Calculated properties

Ti4C3N [Pm-3m] by PET-OMAD-S (machine-learned potential) => frequency of the lowest Γ-point optical mode (negative values denote imaginary frequencies) 274.7 cm^-1
anti-rutile Ti2N by GFN1-xTB (tight binding) => frequency of the lowest Γ-point optical mode (negative values denote imaginary frequencies) -139.7 cm^-1
tetragonal SrC2 by DFT-PBE => frequency of the lowest Γ-point optical mode (negative values denote imaginary frequencies) 183.4 cm^-1
MgHgSeTe [R3m] by DFT-PBE => frequency of the lowest Γ-point optical mode (negative values denote imaginary frequencies) 32.56 cm^-1
β-quartz SiO2 by DFT-PBEsol => frequency of the lowest Γ-point optical mode (negative values denote imaginary frequencies) -65.12 cm^-1
MoTiC2 [P-6m2] by PET-OMat-S (machine-learned potential) => frequency of the lowest Γ-point optical mode (negative values denote imaginary frequencies) 260.4 cm^-1
double perovskite Ba2YNbO6 by DFT-PBE => frequency of the lowest Γ-point optical mode (negative values denote imaginary frequencies) -87.78 cm^-1, ⟨ε∞⟩ 4.800, n_avg (long-wavelength limit, mean over directions) 2.191, birefringence (ne − no) 0.000
tetragonal ordered Hf0.2Zr0.8O2 [I4/mmm] by DFT-PBEsol => frequency of the lowest Γ-point optical mode (negative values denote imaginary frequencies) 74.45 cm^-1
TaW2Re [F-43m] by PET-OMat-S (machine-learned potential) => frequency of the lowest Γ-point optical mode (negative values denote imaginary frequencies) 155.4 cm^-1
orthorhombic CuInSn [Amm2] by PET-OMat-S (machine-learned potential) => frequency of the lowest Γ-point optical mode (negative values denote imaginary frequencies) 43.52 cm^-1
α-Zr [P63/mmc] by PET-MAD-S 1.6 (machine-learned potential) => frequency of the lowest Γ-point optical mode (negative values denote imaginary frequencies) 88.20 cm^-1
trigonal LiAg2Cl6 [P321] by SevenNet-0 (machine-learned potential) => frequency of the lowest Γ-point optical mode (negative values denote imaginary frequencies) -45.68 cm^-1
marcasite-type RuP2 [Pnnm] by PET-MAD-S 1.6+D3(BJ) (machine-learned potential) => frequency of the lowest Γ-point optical mode (negative values denote imaginary frequencies) 168.4 cm^-1
MoSi2-type Hf2Cu [I4/mmm], +1.6% biaxial strain in the (001) plane by DFT-r2SCAN => frequency of the lowest Γ-point optical mode (negative values denote imaginary frequencies) 120.7 cm^-1
cubic MnFe3 [Pm-3m] by DFT-PBEsol (remark: doubtful) => frequency of the lowest Γ-point optical mode (negative values denote imaginary frequencies) 155.8 cm^-1
tetragonal ordered Hf0.5Zr0.5O2 [P-4m2], -1.6% equibiaxial strain in (001) by DFT-PBEsol => frequency of the lowest Γ-point optical mode (negative values denote imaginary frequencies) 121.7 cm^-1, ⟨ε∞⟩ 5.356